First-principles data

r2SCAN+rVV10 run on Mg3Cd4S6Se (Cm), Au on the Cd site (site 1 of 4), on 1 of 8 sublattice sites finished: cell spin magnetic moment = 1 Bohr magnetons, max. atomic spin moment ms = 0.269 Bohr magnetons
r²SCAN run on Tl2ZrBr6 (C2/m), Pb on the Tl site, on 1 of 8 sublattice sites finished: cell spin magnetic moment = 1 Bohr magnetons, max. atomic spin moment ms = 0.523 Bohr magnetons
r2SCAN+rVV10 run on KNaPH (P3m1), Ba on the K site, on 1 of 18 sublattice sites (remark: doubtful) finished: cell spin magnetic moment = 0.500 Bohr magnetons, max. atomic spin moment ms = 0.019 Bohr magnetons
PBEsol+SOC run on TiSn3S8 (P3m1), neutral S vacancy (site 1 of 8), 48-atom simulation cell (remark: doubtful: the moment doesn't fit the electron count, so bands are partly filled on this k-mesh) finished: cell spin magnetic moment = 1.778 Bohr magnetons, max. atomic spin moment ms = 0.478 Bohr magnetons, largest magnitude of the atomic orbital moment μL = 0.008 Bohr magnetons
GGA-PBEsol run on MgMnC2O6 (R-3), S on the O site, on 1 of 18 sublattice sites finished: cell spin magnetic moment = 15 Bohr magnetons, max. atomic spin moment ms = 4.368 Bohr magnetons
DD-PBE0 run on Na2ScSbTe4 (P2/m), Ti on the Sb site, on 1 of 4 sublattice sites finished: cell spin magnetic moment = 1 Bohr magnetons, max. atomic spin moment ms = 0.883 Bohr magnetons
GGA-PBEsol run on calcium titanate-type magnesium aluminum oxide, Ag on the Mg site, on 1 of 10 sublattice sites finished: cell spin magnetic moment = 1 Bohr magnetons, max. atomic spin moment ms = 0.420 Bohr magnetons
r2SCAN+D3(BJ) run on AsOF (P21/c), Ge on the As site, on 1 of 8 sublattice sites finished: cell spin magnetic moment = 1 Bohr magnetons, max. atomic spin moment ms = 0.166 Bohr magnetons
GGA-PBEsol run on lanthanum tantalate (Cmc21), Te on the Ta site, Te doping level: 12.5% finished: cell spin magnetic moment = 1 Bohr magnetons, max. atomic spin moment ms = 0.141 Bohr magnetons
GGA-PBEsol run on LiNbO3-type MgTiO3 (R3c), Mn substituting for Ti, 1 in 8 finished: cell spin magnetic moment = 3 Bohr magnetons, max. atomic spin moment ms = 2.452 Bohr magnetons
r2SCAN+rVV10 run on hexagonal perovskite Ba5Nb4O15, Re on the Nb site (6-fold site), on 1 of 4 sublattice sites finished: cell spin magnetic moment = 2 Bohr magnetons, max. atomic spin moment ms = 0.999 Bohr magnetons
vdW-DF2 run on CoS2Cl2 (C2/m), N on the S site (3-fold site), on 1 of 12 sublattice sites finished: cell spin magnetic moment = 0.915 Bohr magnetons, max. atomic spin moment ms = 0.228 Bohr magnetons
rVV10 run on La2H2Cl3I (P3m1), S on the Cl site (site 2 of 3), on 1 of 12 sublattice sites finished: cell spin magnetic moment = 0.913 Bohr magnetons, max. atomic spin moment ms = 0.562 Bohr magnetons
HSE06 run on CuPtF6 (P-1), Sb on the Cu site (site 1 of 2), on 1 of 6 sublattice sites finished: cell spin magnetic moment = 4 Bohr magnetons, max. atomic spin moment ms = 0.785 Bohr magnetons
r²SCAN run on InGa2Al2P5 (Cm), neutral P vacancy (next to 1 Al, 1 Ga and 2 In), 30-atom simulation cell finished: cell spin magnetic moment = 1 Bohr magnetons, max. atomic spin moment ms = 0.174 Bohr magnetons
r²SCAN run on LiZrRhSn (F-43m), Ni on the Rh site, on 1 of 8 sublattice sites finished: cell spin magnetic moment = 1 Bohr magnetons, max. atomic spin moment ms = 0.152 Bohr magnetons
TPSS run on lead tetroxide (Pbam), As on the Pb site (site 1 of 2), on 1 of 12 sublattice sites (remark: doubtful) finished: cell spin magnetic moment = 0.333 Bohr magnetons, max. atomic spin moment ms = 0.076 Bohr magnetons
DD-RSH-CAM run on 2H-WS2 (P63/mmc), Co substituting for W, 1 in 8 (remark: doubtful) finished: cell spin magnetic moment = 3 Bohr magnetons
r2SCAN+rVV10 run on chalcopyrite silver indium diselenide (I-42d), W on the In site, on 1 of 8 sublattice sites (remark: doubtful: the moment doesn't fit the electron count, so bands are partly filled on this k-mesh) finished: cell spin magnetic moment = 1.22 Bohr magnetons, max. atomic spin moment ms = 0.782 Bohr magnetons
r²SCAN run on Ti4AlN3 (P63/mmc), Ca substituting for Ti (3-fold site), 12.5% Ca (remark: doubtful: the moment doesn't fit the electron count, so bands are partly filled on this k-mesh) finished: cell spin magnetic moment = 0.765 Bohr magnetons, max. atomic spin moment ms = 0.199 Bohr magnetons
GGA-PBEsol run on scheelite scandium vanadate, Cu on the vanadium site, on 1 of 10 sublattice sites finished: cell spin magnetic moment = 2 Bohr magnetons, max. atomic spin moment ms = 0.481 Bohr magnetons
r2SCAN+rVV10 run on Sn3GeSi6 (R3m), In on the Sn site (site 2 of 3), on 1 of 12 sublattice sites (remark: doubtful: the moment doesn't fit the electron count, so bands are partly filled on this k-mesh) finished: cell spin magnetic moment = 0.556 Bohr magnetons, max. atomic spin moment ms = 0.039 Bohr magnetons
r2SCAN+D3(BJ) run on MgZn3Si2O8 (Imm2), Li on the Mg site, on 1 of 4 sublattice sites finished: cell spin magnetic moment = 0.967 Bohr magnetons, max. atomic spin moment ms = 0.074 Bohr magnetons
r²SCAN run on magnesium pyrovanadate (C2/m), F on the O site (4-fold site), on 1 of 21 sublattice sites finished: cell spin magnetic moment = 1 Bohr magnetons, max. atomic spin moment ms = 0.706 Bohr magnetons